Crystal  Space group  System  Method  Remark  ΔE_sub [eV]
rhombohedral La2GeI2  R-3m, #166  point defect As_Ge, 1 out of 7  r²SCAN+D3(BJ)  doubtful  -1.85
Y2GeCl2  -  point defect Br_Cl in a sheet, 1 out of 14  HSE06  -  0.35
CsCl-type PdIn  -  point defect As_In, 1 out of 16  r²SCAN+SOC  doubtful  0.96
tetragonal MgLaRhGe2  I-4m2, #119  point defect Sr_La, 1 out of 5  PBEsol  -  1.06